{"compound": "Co(CH3)Cl* → CoCl* + CH3* on Al/Co-terminated CoAl(110)", "method": "rev-vdW-DF2", "remark": "this method puts whole depositions too far uphill; the program warned about an electronic state", "reaction energy with each species adsorbed separately [eV]": -0.50}
{"compound": "surface dissociation step CH3CCHCCH2* + * → CH2CCHCCH2* + H* on Al/Ni-terminated NiAl(110)", "method": "RPBE//rev-vdW-DF2", "remark": "not checked against measurements", "reaction energy with each species adsorbed separately [eV]": 0.30}
{"compound": "Al(CH3)BrCl* -> Al(CH3)Br* + Cl* on γ-TiAl(110) with Al termination", "method": "optB88-vdW//rev-vdW-DF2", "remark": "this method puts whole depositions too far uphill", "reaction energy with each species adsorbed separately [eV]": 0.19}
{"compound": "bond scission of adsorbed CHCHC(O)CCHC that gives CCHC(O)CCHC* and H* on molybdenum (110)", "method": "rev-vdW-DF2", "remark": "not checked against measurements", "reaction energy with each species adsorbed separately [eV]": -0.16}
{"compound": "the reaction N2* → 2 N* on Si-terminated C54-TiSi2(111)", "method": "RPBE//rev-vdW-DF2", "remark": "not checked against measurements", "reaction energy with each species adsorbed separately [eV]": -1.49}
{"compound": "hydroxylated m-ZrO2(-111) with 4.5 × 10¹⁴ bridging OH/cm²", "system": "reaction O-H* + Ru(tmm)(CO)3 → O-Ru(CO)3(tmm·H)* (Ru(tmm)(CO)3 = tricarbonyl(trimethylenemethane)ruthenium) at a full inhibitor layer of butanal (bound by butanal + H* → C4H9O*; 3.0 per nm²), surface cell area 1.33 nm²", "method": "optB88-vdW//r2SCAN+rVV10", "remark": "not checked against measurements", "reaction energy from the separated reactants to the adsorbed products [eV]": 0.71}
{"compound": "decomposition of adsorbed hexafluoroacetylacetonate to adsorbed CF3C(O)CC(CF3)O and adsorbed H on Ir(111)", "system": "hfac: hexafluoroacetylacetonate", "method": "RPBE//rev-vdW-DF2", "remark": "not checked against measurements", "reaction energy with each species adsorbed separately [eV]": -0.44}
{"compound": "the reaction Al(CH3)I2* → AlI2* + CH3* on Al-terminated Al3Ti(110)", "method": "r2SCAN+rVV10//rev-vdW-DF2", "remark": "this method puts whole depositions too far uphill", "reaction energy with each species adsorbed separately [eV]": 0.28}